DFT results

Task: estimate the r2SCAN result for Heusler MgPd2Sb.
Answer: D_calc 8.72 g/cm3, formation energy with respect to competing phases 31 meV/atom, atomization energy per atom 3.71 eV atom⁻¹ and total DOS at the Fermi energy 0.30 per eV per atom